DFT results

crystal  system  theory  remark  stacking energy with respect to AbBcA BaCcB [meV per unit cell]
bilayer of α-In2Se3-type Ga2Te3 (fourfold side up) on α-In2Se3-type Ga2Te3 (fourfold side down) in AbBcA AcBbA stacking  bottom-up stacking notation, uppercase anions  LDA  not checked against measurements; rough, as the gap is nearly or fully closed; a layer's own planes slip at some shifts, so it may keep its form only by symmetry; a layer's own planes begin to slip between the stable stackings  139.06